DFT results

compound; symmetry; theory; result
ThGe2O6; P-31m; HSE06; calculated Eg 6.21 eV
V3CrO5F; P1, No. 1; r2SCAN+rVV10; net magnetization 0.00 μ_B/atom